Simulation summary

Compound & Space group & System & Method & Remark & Result \\
\hline
CCrReSc₂Si₂ & P1 & - & HSE06 & - & density of states within about 0.4 eV of the Fermi level 0.349 states/eV per atom \\
CGaHf₂ & R3m & Ge-for-Ga substitution, 1 in every 7 substituted & r2SCAN+SOC & - & density of states within about 0.4 eV of the Fermi level 0.304 states/eV per atom \\
2H-NbSe2 & P63/mmc & Cr substituting for Nb, 1 in 8 & PBEsol & doubtful: the run may have ended in a false, metastable or unconverged electronic or spin state & density of states within about 0.4 eV of the Fermi level 0.716 states/eV per atom; net spin moment of the cell 0.000 μB; largest spin moment on one atom 0.000 μB \\
Ag₃Cu₄ & P1 & neutral Ag antisite on the Cu site (next to 6 Ag and 5 Cu), 35 atoms/cell & HSE03 & - & density of states within about 0.4 eV of the Fermi level 0.235 states/eV per atom \\
NiSnTe₄ & P2/m & - & r2SCAN & - & density of states within about 0.4 eV of the Fermi level 0.491 states/eV per atom \\
ZrMoN2 & P-6m2 & P substituting for N (next to 3 Mo and 2 Zr), 1 in 16 & HSE06 & - & density of states within about 0.4 eV of the Fermi level 0.283 states/eV per atom \\
Au₄Sc₃ & I4/mmm & - & OFR2 & doubtful: the average over energy may be far from the value at the Fermi level itself, and can even change the other way & density of states within about 0.4 eV of the Fermi level 0.683 states/eV per atom \\
AgCuScY & P4mm & Cd-for-Cu substitution, 1 in every 8 substituted & r2SCAN+SOC & - & density of states within about 0.4 eV of the Fermi level 0.730 states/eV per atom \\
Rh₃SiY₂ & R3̄m & neutral Si monovacancy, 24 atoms/cell & r2SCAN & - & density of states within about 0.4 eV of the Fermi level 0.479 states/eV per atom \\
BiCuPd₁₄ & Amm2 & - & LDA & - & density of states within about 0.4 eV of the Fermi level 1.374 states/eV per atom \\
CaLaAuGe & F-43m & neutral Ge interstitial, 32-atom cell & PBEsol & - & density of states within about 0.4 eV of the Fermi level 0.402 states/eV per atom \\
body-centered cubic Ta & - & - & PBEsol & - & density of states within about 0.4 eV of the Fermi level 1.337 states/eV per atom \\